Calculated properties

- InCrCu2O4 in C2/m: optB86b-vdW+U (remark: not the ground state) net magnetic moment 0.0 μB/atom
- BAl2As3 in P3m1: r²SCAN density 4.027 g/cm³, mean distance to the nearest neighbour 2.270 Å, lattice constant a 3.814 Å, lattice constant c 9.480 Å, mean distance from the B site to its 4 nearest neighbours 2.242 Å